Simulation summary

Task: estimate the rev-vdW-DF2 result for an adlayer of CH2CHCH2 on Al/Co-terminated CoAl(110) (0.91 nm² cell) (remark: not checked against measurements).
Answer: mean formation energy per adsorbate (1.1 per nm², against CH4(g) and H2(g)) 1.96 eV, mean formation energy per adsorbate (2.2 per nm², against CH4(g) and H2(g)) 1.95 eV, mean formation energy per adsorbate (3.3 per nm², against CH4(g) and H2(g)) 2.01 eV, mean formation energy per adsorbate (4.4 per nm², against CH4(g) and H2(g)) 2.05 eV and mean formation energy per adsorbate (6.6 per nm², against CH4(g) and H2(g)) 3.02 eV

Q: What does optB88-vdW//rev-vdW-DF2 give for an adlayer of Me-amd on Al-terminated θ-CuAl2(001) (1.46 nm² cell, Me-amd: N,N'-dimethylacetamidinate) (remark: not checked against measurements; the surface itself rearranges)?
A: The mean formation energy per adsorbate (4.1 per nm², against CH4(g), NH3(g) and H2(g)) is 2.94 eV.

Task: estimate the rev-vdW-DF2 result for Si/Ni(111) adlayer system with atomic Si (periodic surface cell of 0.85 square nanometres) (remark: not checked against measurements; lies above a mixture of thinner and denser layers in rev-vdW-DF2).
Answer: mean formation energy per adsorbate (4.7 per nm², against SiH4(g) and H2(g)) -0.93 eV, mean formation energy per adsorbate (7.1 per nm², against SiH4(g) and H2(g)) -0.94 eV and mean formation energy per adsorbate (9.4 per nm², against SiH4(g) and H2(g)) -0.96 eV

Task: estimate the RPBE//rev-vdW-DF2 result for atomic fluorine adsorbed as a layer on Al/Ni-terminated NiAl(110) (periodic surface cell of 0.94 square nanometres) (remark: not checked against measurements; the surface itself rearranges; at best metastable in rev-vdW-DF2).
Answer: mean formation energy per adsorbate (12.8 per nm², against F2(g)) -3.52 eV

Q: What does optB88-vdW//rev-vdW-DF2 give for NH₂-covered Si-terminated Mo₅Si₃(110) (periodic surface cell of 1.01 square nanometres) (remark: not checked against measurements)?
A: The mean formation energy per adsorbate (1.0 per nm², against NH3(g) and H2(g)) is -1.27 eV, the mean formation energy per adsorbate (4.0 per nm², against NH3(g) and H2(g)) is -1.03 eV, the mean formation energy per adsorbate (6.0 per nm², against NH3(g) and H2(g)) is -0.86 eV, the mean formation energy per adsorbate (8.0 per nm², against NH3(g) and H2(g)) is -0.67 eV and the mean formation energy per adsorbate (14.9 per nm², against NH3(g) and H2(g)) is -0.06 eV.

Task: estimate the optB88-vdW//rev-vdW-DF2 result for an overlayer of O atoms on hexagonal MoSi₂(101̄1) (Si termination) (periodic surface cell of 1.07 square nanometres) (remark: not checked against measurements; the surface itself rearranges).
Answer: mean formation energy per adsorbate (11.2 per nm², against O2(g)) -3.77 eV, mean formation energy per adsorbate (13.1 per nm², against O2(g)) -3.77 eV, mean formation energy per adsorbate (15.0 per nm², against O2(g)) -3.74 eV and mean formation energy per adsorbate (21.6 per nm², against O2(g)) -3.67 eV

Task: estimate the rev-vdW-DF2 result for an overlayer of CH on Si-terminated C54-phase TiSi₂(111) (periodic surface cell of 1.36 square nanometres) (remark: not checked against measurements; the surface itself rearranges; at best metastable in rev-vdW-DF2).
Answer: mean formation energy per adsorbate (12.5 per nm², against CH4(g) and H2(g)) 1.68 eV

Q: What does rev-vdW-DF2 give for an adlayer of acac on Si-terminated CoSi2(111) (1.12 nm² cell, acac: acetylacetonate) (remark: not checked against measurements)?
A: The mean formation energy per adsorbate (0.9 per nm², against CH4(g), H2O(g) and H2(g)) is 4.32 eV, the mean formation energy per adsorbate (1.8 per nm², against CH4(g), H2O(g) and H2(g)) is 4.32 eV and the mean formation energy per adsorbate (2.7 per nm², against CH4(g), H2O(g) and H2(g)) is 4.41 eV.